Simulation summary

BiCaSr2N (space group P4/mmm) (evaluated at temperature T = 600 K) was studied in r²SCAN+rVV10, where its κL equals 1.6 W/m·K, its κL (isotopically pure) equals 1.6 W/m·K, its lattice thermal conductivity at a grain size of 100 nm equals 1.5 W/m·K, its lattice thermal diffusivity equals 1.1 mm²/s, its CV/V equals 1.54 MJ/(m³ K) and its anharmonic linewidth/frequency (heat-capacity-weighted, %) equals 5.7.